DFT results

r2SCAN shifted to the HSE06 gap run on MgHgSnS4 (space group Imma) finished: RI at 589 nm (along a) = 2.74, n (E ∥ b, λ = 589 nm) = 2.90, RI at 589 nm (along c) = 2.86
r2SCAN+rVV10 shifted to the HSE06 gap run on Ag1 In1 Te3 Zr1 (space group P2_1/m) finished: refractive index n for 589 nm light polarised at 4° to the c axis = 3.92, n (E ∥ b, λ = 589 nm) = 3.98, index of refraction at 589 nm approximately perpendicular to the bc-plane = 4.08